hydroxylated hexagonal La2O3(0001), with 10.0 OH per nm², C atom (in C2H3O2; bonded to 2 O and C) of reacted acetic acid (split into C2H3O2 (on La) and H (on O)), coverage 0.83 per nm² by r²SCAN ΔSCF on r²SCAN+rVV10 geometries (remark: not checked against measurements; one of several forms of this termination; the surface is metastable, as it has a lower form; other products may be lower) => initial-state part of the C 1s shift (relative to C bonded to 2 O and C in gaseous AcOH) -1.11 eV
OH-terminated m-ZrO2(-111) (4.5 bridging OH nm⁻²), C atom (in C9H17N2O3Zr; bonded to 3 H and N; one of 4 alike) of the adsorbed product of the step O-Zr(C5H5)(NMe2)2* + O3 → O-Zr(NMe2)2(C5H5O3)* (earlier: ZrCp(NMe2)3 binds at O-H and loses NMe2 as HNMe2), surface coverage 0.75 nm⁻² by r²SCAN ΔSCF on r²SCAN+rVV10 geometries (remark: not checked against measurements; the product may have lower forms) => initial-state part of the C 1s shift (relative to C bonded to 3 H and N in gaseous ZrCp(NMe2)3) 0.29 eV
hydroxylated monoclinic HfO2(-111) surface (2.3 terminal OH/nm², 2.3 bridging OH/nm²), C atom (in C13H17Hf; bonded to 3 H and C; one of 2 alike) of the adsorbed product of the step O-H* + Hf(MeCp)2Me(OMe) → O-Hf(MeCp)2Me* + MeOH, surface coverage 0.76 nm⁻² by r²SCAN ΔSCF on r²SCAN+rVV10 geometries (remark: not checked against measurements; the product may have lower forms) => initial-state part of the C 1s shift (relative to C bonded to 3 H and C in gaseous Hf(MeCp)2Me(OMe)) 0.50 eV
bare NiSi(010), in the setting Pnma, whose b is the shortest axis, C atom (bonded to N and 3 C) of intact adsorbed Ta(NtBu)(NEt2)3, coverage 0.44 per nm² by r²SCAN ΔSCF on r²SCAN+rVV10 geometries (remark: not checked against measurements; the thin slab distorts; the surface is metastable, as it has a lower form) => initial-state part of the C 1s shift (relative to C bonded to N and 3 C in gaseous Ta(NtBu)(NEt2)3, after adding the adsorbate-free surface's work function) 1.64 eV
bare TiN (100) substrate, C atom (in C2H6N; bonded to 3 H and N; one of 2 alike) of the adsorbed product of the step Zr(NMe2)4 → Zr(NMe2)3* + NMe2*, surface coverage 0.86 nm⁻² by r²SCAN ΔSCF on r²SCAN+rVV10 geometries (remark: not checked against measurements; the program warned about the relaxation's electronic state; the product may have lower forms) => initial-state part of the C 1s shift (relative to C bonded to 3 H and N in gaseous Zr(NMe2)4, a mean over 8 such atoms, after adding the adsorbate-free surface's work function) -0.08 eV
nitrided 4H-SiC/SiO2 stack with (0001) and (000-1) interfaces, C atom (bonded to 2 H at 1.08 to 1.10 Å and 2 Si at 1.94 to 1.98 Å; bonded to the added H; 0.7 Å into the amorphous SiO2 from the interface at the Si face (0001) of 4H-SiC) at interstitial H (charge 0; spin moment 1 μB; 1.1 Å into the amorphous SiO2 from the interface at the Si face (0001) of 4H-SiC) in a stack by PBEsol ΔSCF on HSE06 geometries (remark: atoms' shifts narrowly missed their lab check; one small model of the interface; includes this model's interface dipole) => initial-state part of the C 1s shift (relative to the mean line inside the 4H-SiC without the defect) -0.28 eV, final-state (screening) part of the C 1s shift (relative to the mean line inside the 4H-SiC without the defect) 0.31 eV
clean (111) surface of copper, C atom (in C4H10AlO; bonded to 3 H and Al) of the adsorbed product of the step AlMe2(OiPr) → AlMe(OiPr)* + Me*, surface coverage 1.14 nm⁻² by r²SCAN ΔSCF on r²SCAN+rVV10 geometries (remark: not checked against measurements; the product may have lower forms) => initial-state part of the C 1s shift (relative to C bonded to 3 H and Al in gaseous AlMe2(OiPr), after adding the adsorbate-free surface's work function) 0.86 eV
clean (001) face of TiSi2 in the C54 structure, C atom (in CH3Cl2Si; bonded to 3 H and Si) of reacted SiMeCl3 (split into CH3Cl2Si (on Si and Ti) and Cl (on Ti)), surface coverage 0.64 nm⁻² by r²SCAN ΔSCF on r²SCAN+rVV10 geometries (remark: not checked against measurements; the thin slab distorts; the surface is metastable, as it has a lower form; other products may be lower) => initial-state part of the C 1s shift (relative to C bonded to 3 H and Si in gaseous SiMeCl3, after adding the adsorbate-free surface's work function) -0.32 eV
unpassivated germanium (100) in the p(2×2) tilted-dimer structure, C atom (bonded to O and Co; one of 5 alike) of intact adsorbed dicobalt hexacarbonyl tert-butylacetylene, surface coverage 0.78 nm⁻² by r²SCAN ΔSCF on r²SCAN+rVV10 geometries (remark: not checked against measurements; partly dissociated, with a bond stretched by over 18%) => initial-state part of the C 1s shift (relative to C bonded to O and Co in gaseous CCTBA, a mean over 6 such atoms) 0.27 eV
bare amorphous Al2O3, C atom (in C5H7O2; bonded to O and 2 C; one of 2 alike) of reacted acetylacetone (enol) (split into C5H7O2 (on Al) and H (on O)), coverage 0.90 per nm² by r²SCAN ΔSCF on r²SCAN+rVV10 geometries (remark: not checked against measurements; one small patch, and a learned potential made the glass; other products may be lower) => initial-state part of the C 1s shift (relative to C bonded to O and 2 C in gaseous Hacac, C-O 1.25 Å, C-C 1.43 to 1.50 Å) 1.45 eV
α-cristobalite SiO2(101) with 4.9 single silanols per nm², C atom (in C2H7NOSb; bonded to 3 H and N; C-N 1.46 Å) of the adsorbed product of the step O-Sb(NMe2)2* + H2O → O-Sb(NMe2)(OH)* + HNMe2 (earlier: Sb(NMe2)3 binds at O-H and loses NMe2 as HNMe2), coverage 0.61 per nm² by r²SCAN ΔSCF on r²SCAN+rVV10 geometries (remark: not checked against measurements; the product may have lower forms) => initial-state part of the C 1s shift (relative to C bonded to 3 H and N in gaseous Sb(NMe2)3) 1.00 eV
clean (110) surface of tungsten, C atom (bonded to 3 H and C; one of 4 alike) of intact adsorbed SiH3(NiPr2), surface coverage 0.88 nm⁻² by r²SCAN ΔSCF on r²SCAN+rVV10 geometries (remark: not checked against measurements; partly dissociated, with a bond stretched by over 18%; at best metastable, as a reacted form is lower) => initial-state part of the C 1s shift (relative to C bonded to 3 H and C in gaseous SiH3(NiPr2), after adding the adsorbate-free surface's work function) 0.78 eV
clean (111) surface of aluminum, C atom (bonded to H and 2 C; one of 3 alike) of intact adsorbed pyridine, surface coverage 0.91 nm⁻² by r²SCAN ΔSCF on r²SCAN+rVV10 geometries (remark: not checked against measurements) => initial-state part of the C 1s shift (relative to C bonded to H and 2 C in gaseous pyridine, a mean over 3 such atoms, after adding the adsorbate-free surface's work function) 1.38 eV